Simulation summary

niobium-doped MoS₂ with a dopant concentration of 10^20.5 cm⁻³, annealed at 475 °C after growth at 800 °C, an anion share of 1 and a hydrogen partial pressure of 10^−1.5 bar | VASP (PBEsol) (remark: hydrogen from H2 or its compound with the anion, whichever gives it the lower chemical potential) | log10 of the hole concentration in cm⁻³ 20.50 | acceptor energy level 0.0980 eV | log10 of the solubility limit in cm⁻³ 20.70 | supersaturation expressed as a chemical potential difference -0.127 eV